DFT results

scalar-relativistic r²SCAN run on single gas-phase pair of neutral Zr and I atoms, μ < 0 if I is δ−, lowest-energy electronic solution found finished: electric dipole moment at an internuclear distance of 0.35 Å = -2.52 D, electric dipole moment at an internuclear distance of 0.4 Å = -1.12 D, electric dipole moment at an internuclear distance of 0.45 Å = -2.28 D, electric dipole moment at an internuclear distance of 0.5 Å = -3.38 D, electric dipole moment at an internuclear distance of 0.6 Å = -3.77 D, electric dipole moment at an internuclear distance of 0.7 Å = 0.70 D
LAK on r²SCAN geometries run on InGaZnO4 in a low-density amorphous state at 5.24 g/cm³, In atom (bonded to 7 O at 2.11 to 2.63 Å), pristine, quenched model 2 (remark: such values missed their lab check, which had only other elements; a learned potential made the glass) finished: ¹¹⁵In NQCC (C_Q) = 179 MHz
ωB97M-V//ωB97X-D3(BJ) run on the gas-phase ion-pair formation e⁻ + ZrCl3(NMe2) → ZrCl3⁻ + NMe2⁺ + e⁻ (remark: not checked against measurements; a ground state's spin is unsure; the ion is taken intact, though it has a lower isomer) finished: thermochemical threshold E_th(0 K) = 11.22 eV
ωB97M-V/SMD//B3LYP-D4 run on aqueous Si-Cl scission on post-halogen-etch Si (Si(SiH3)3-Cl cluster) with F⁻ as the attacking species, 1 further explicit water, etchant at 1 mol/L, associative path (remark: this method missed its lab check; no saddle was found, so a constrained structure stands in for it; with so few waters the separated reactants lie too high, so the etchant seems too reactive) finished: ΔG‡(TS1) vs. separated reactants (Si–F formation, 25 °C) = 26.3 kJ mol⁻¹, ΔG(isolated reactants → transition state 2) for cleavage of the Si–Cl bond at 25 °C = -25.9 kJ mol⁻¹
HSE06-D3(BJ)//r²SCAN+rVV10 run on OH-covered wurtzite CoO(0001) (5.7 bridging OH/nm²) as a model for the native oxide on Co, tetrakis(dimethylamido)hafnium adsorbed on a full inhibitor layer of butanethiol (bound by BuSH + OH* → C4H9S* + H2O; 5.7 per nm²), less one molecule per cell,, simulation cell cross-section 1.40 nm² (remark: not checked against measurements) finished: energy of molecular adsorption, with negative values meaning bound = -0.58 eV
r²SCAN+rVV10 run on MoO2Cl2 adsorbed on bare Co(0001), coverage 1.19 per nm², reacted: split into MoO2Cl (on Co) and Cl (on Co), 1 Mo-Cl bond opened (remark: this method missed its lab check; other products may be lower) finished: E_ads for reactive adsorption from the gas phase (negative if exothermic) = -3.09 eV
r²SCAN+rVV10 run on polar orthorhombic (Pca21) Hf0.5Zr0.5O2 with Co on 3.12% of the cation sites and compensating vacancies on 1.56% of the O sites, stress-free, one quasi-random Zr16Hf15CoO63 cell, uniform polarization reversal with oxygen crossing the cation planes, through Pbcm (remark: not checked against measurements) finished: polarisation switching barrier = 142.3 meV per formula unit, relative energy of the reversed state (initial state = 0, dopants not redistributed) = 0.6 meV per formula unit, c-axis spontaneous polarization, half the polarization change on switching = 66.2 μC/cm²
rev-vdW-DF2 run on elementary step SiI2OC(CH3)(CHC(CH3)(O))* → acac* + SiI2* over the Ni/Si-terminated NiSi(111) slab, acac: acetylacetonate finished: stretched O-Si bond length in the TS geometry (bond breaking) = 2.49 Å, absolute value of the transition-state imaginary frequency, frozen slab = 42 cm^-1, q_ads(TS), net Bader charge = -1.84 e, E_ZPE(TS) − E_ZPE(IS) = -0.05 eV